MnAt<sub>2</sub> [C2/m, No. 12], neutral Mn-on-At antisite, 36-atom cell by hybrid DFT (HSE06) (remark: doubtful) -> theoretical widest gap in the density of states around E<sub>F</sub> 0.822 eV
GaGeO3 [P-31m], Si substituting for Ga, 1 in 6 by DFT-PBEsol -> substitutional energy -0.58 eV
AgNiTe<sub>2</sub> [R-3m, No. 166], Co substituting for Ag, 1 in 7 by hybrid DFT (HSE06) -> substitutional energy 0.11 eV
NbMo<sub>2</sub>Al<sub>8</sub> [C2/m, No. 12], (1 0 0) surface, 9.1 Å film by DFT-PBEsol -> specific surface energy 2.26 J/m^2
Mg<sub>3</sub>Ga<sub>2</sub>Al [Ibam, No. 72] by r²SCAN+SOC -> electronic density of states near the Fermi level (within about 0.4 eV) 0.295 states/eV per atom
BaAg<sub>2</sub>SnSe<sub>3</sub>Te [P1, No. 1], Cd substituting for Ag (site 1 of 2), 1 in 8 by MACE-MPA-0 (machine-learned potential) -> substitutional energy -0.34 eV
K2MnH6 [Fm-3m, #225], Mn-site Bi (Bi_Mn), 1 in 4 by LAK -> max. atomic spin moment m<sub>s</sub> 3.199 μ_B
ZnS [Cm], Co substituting for Zn (site 2 of 5), 1 in 15 by DFT (r2SCAN) -> cell spin magnetic moment 3 μ_B, max. atomic spin moment m<sub>s</sub> 2.426 μ_B
Nb<sub>3</sub>VN<sub>5</sub> [Cm, No. 8] by PET-MAD-S 1.6 (machine-learned potential) -> v<sub>t</sub> (polycrystal) 4.410 km s⁻¹, θ<sub>D</sub> from the mean sound velocity 659.4 K
ordered Sr<sub>0.5</sub>Ca<sub>0.5</sub>O<sub>2</sub> [C2/m, No. 12], (0 1 0) surface, 4.7 Å film by SevenNet-0+D3(BJ) (machine-learned potential) -> specific surface energy 0.70 J/m^2
Ta6Mo2W3Co [Immm] by PET-OMat-S (machine-learned potential) -> volume per atom 16.6 Å^3/atom
Cd<sub>2</sub>HgS<sub>2</sub>Te [I-4m2, No. 119], (1 0 0) surface, 10.8 Å film by hybrid DFT (HSE06) -> theoretical direct gap E<sub>g</sub>,dir 1.508 eV
Ge<sub>6</sub>Si<sub>5</sub>C [Pm, No. 6], As substituting for Ge (site 2 of 6), 1 in 12 by DFT-PBEsol -> substitutional energy 0.06 eV
TiBi2FeO6 [R3] by r²SCAN+rVV10 -> max. atomic spin moment m<sub>s</sub> 3.497 μ_B
Sc<sub>5</sub>Si<sub>2</sub>Te<sub>2</sub> [Cmce, No. 64] by hybrid DFT (HSE06) -> theoretical VBM–CBM gap 0.00 eV
CaRh<sub>2</sub>Ge<sub>2</sub> [P4/nmm, No. 129], neutral Rh monovacancy (5-fold site), 30-atom cell by LAK -> electronic density of states near the Fermi level (within about 0.4 eV) 0.404 states/eV per atom
rock-salt magnesium selenide, Ta substituting for Mg, 1 in 27 by DFT (LDA) (remark: doubtful: it includes the strain energy of another functional's geometry) -> substitutional energy 3.83 eV
Sc<sub>5</sub>Zn<sub>4</sub>Al [P4/mmm, No. 123] by PET-OMat-S (machine-learned potential) -> lowest optical phonon frequency at Γ (imaginary shown as negative) 72.35 1/cm
Sc2SbAsSTe5, sheet by optB88-vdW -> theoretical VBM–CBM gap 0.35 eV
Mo<sub>3</sub>S<sub>5</sub>Se [P3m1, No. 156], N substituting for S (site 2 of 5), 1 in 20 by TASK -> theoretical E<sub>gap</sub> (HOMO-LUMO) 0.000 eV
CaPtAs [Pmc2<sub>1</sub>, No. 26], (1 1 0) surface, 7.8 Å film by EV93 -> ionization potential (IP) 3.11 eV
Pt<sub>3</sub>GaO<sub>8</sub> [R-3m, No. 166] by rVV10 -> electronic density of states near the Fermi level (within about 0.4 eV) 0.635 states/eV per atom
MnPdCu<sub>4</sub> [F-43m, No. 216], neutral Mn-on-Pd antisite, 24-atom cell, from the pure elements by DFT (r2SCAN) -> energy of formation 0.57 eV
SnGe7 [C2/m] by DFT-PBEsol -> electronic density of states near the Fermi level (within about 0.4 eV) 0.062 states/eV per atom